First-principles data

Q: What does r²SCAN give for Ag1 Ge3 Sr2 in #69?
A: The heat of formation is -0.6 eV per atom.

Task: estimate the r²SCAN result for Fe3 Pt4 in #139.
Answer: heat of formation -0.3 eV per atom